Simulation summary

| Formula | System | Functional | Remark | Result |
|---|---|---|---|---|
| polar Pca2₁ phase of Hf$_{0.5}$Zr$_{0.5}$O$_2$ with 3.12 cat.% Mg and compensating vacancies on 1.56% of O sites | stress-free, one quasi-random Zr16Hf15MgO63 cell, single domain, axis 1 the long one and 3 along the polarization as counted from fluorite | r2SCAN meta-GGA | not checked against measurements | d$_{33}$ -1.4 pm/V; d$_{31}$ -3.6 pm/V; d$_{32}$ -2.5 pm/V; d$_{15}$ -3.6 pm/V; d$_{24}$ 7.9 pm/V; d33,f piezo coefficient of a clamped thin film (c-axis direction) -3.11 pm/V |
| La-substituted wurtzite Al$_{0.67}$Sc$_{0.33}$N (12.5% cation-site substitution) | stress-free, one quasi-random Al26Sc16La6N48 cell, single domain | HSE06 hybrid DFT | the same calculation in r2SCAN+rVV10 missed its lab check | d$_{33}$ 20.1 pm/V; d$_{31}$ -8.3 pm/V; d$_{15}$ -4.7 pm/V; d33,f piezo coefficient of a clamped thin film (c-axis direction) 10.64 pm/V |